Computed values

Compound & Space group & System & Functional & Remark & Substitution energy [eV] \\
\hline
AlAsSe3 & C2/m, no. 12 & I on the Se site (next to 2 Al and 1 As), on 1 of 18 sublattice sites & r²SCAN+D3(BJ) & - & 0.74 \\
MgCu2SiS4 & Pmn2_1, no. 31 & Mo on the Mg site, on 1 of 4 sublattice sites & r2SCAN meta-GGA & - & 4.30 \\
NbAu2 & I4/mmm & W substituting for Nb, 1 in 9 & DFT (PBEsol) & - & 1.17 \\
L12 Au3Cu & - & W on the Au site, on 1 of 24 sublattice sites & HSE06 hybrid DFT & - & 2.87 \\
HgZn2Se3 & Cc, no. 9 & As on the Se site (site 2 of 3), on 1 of 18 sublattice sites & HSE06 hybrid DFT & doubtful: it includes the strain energy of another functional's geometry & 2.31 \\
ordered Cd0.8Zn0.2S0.2Te0.8 & Cm, no. 8 & As on the Te site (site 2 of 4), on 1 of 12 sublattice sites & r2SCAN meta-GGA & - & 1.59 \\
NbMoRuC & P-6m2 & V substituting for Nb, 1 in 8 & DFT (PBEsol) & - & -0.18 \\
PtPd5Cu6 & C2/m, no. 12 & Au on the Cu site (next to 6 Pd and 2 Pt), on 1 of 18 sublattice sites & HSE06 hybrid DFT & doubtful: it includes the strain energy of another functional's geometry & 0.41 \\
δ-Pd2Al3 & - & Ca on the Pd site, on 1 of 18 sublattice sites & r²SCAN+SOC & doubtful: it includes the strain energy of another functional's geometry & 3.86 \\
Ga5AlP4As2 & Pm, no. 6 & Sb on the P site (site 1 of 4), on 1 of 8 sublattice sites & DFT (PBEsol) & - & 0.97 \\
pyrochlore-type Sc2Si2O7 & - & La on the Sc site, on 1 of 8 sublattice sites & PET-OMat-S (machine-learned potential) & - & 1.24 \\
Rb2K2CdBi2 & R-3m, no. 166 & Hg on the Cd site, on 1 of 4 sublattice sites & N12 & doubtful: it includes the strain energy of another functional's geometry & -0.24 \\